DFT results

InGaZnO₄ quenched into the amorphous state at 270 K ps⁻¹, O atom (bonded to 1 In and 2 Ga; 3.06 Å from the defect) at an O vacancy holding one H (charge +1; as H on metal; the missing O was bonded to 1 In and 2 Ga; nearest metals Ga at 1.8 Å, Ga at 2.0 Å, In at 2.5 Å, In at 3.2 Å and Zn at 3.2 Å) / DFT (r2SCAN) (remark: such values missed their lab check; a learned potential made the glass; includes a lasting rearrangement of the glass) / quadrupole coupling C_Q of ¹⁷O 5.61 MHz / field-gradient asymmetry η 0.22